Computed values

## amorphous InGaZnO4 (cooled at 270 K/ps), O atom (of a hydroxyl; neighbours Zn at 2.09 Å (which has 4 O), In at 2.28 Å (6 O), In at 2.52 Å (6 O); H at 0.977 Å; 0.98 Å from the defect) at interstitial H (charge +1; as a hydroxyl; nearest metals Zn at 2.4 Å, Zn at 2.6 Å, In at 2.7 Å, Ga at 3.0 Å and In at 3.0 Å)
LAK with a full core hole on r2SCAN geometries results
remark: such values missed their lab check; a learned potential made the glass; includes a lasting rearrangement of the glass
E_onset(with defect) − E_onset(without defect) for the same atom's O K-edge absorption: 1.41 eV
defect-induced shift of the same atom's O K-edge absorption centroid: 0.58 eV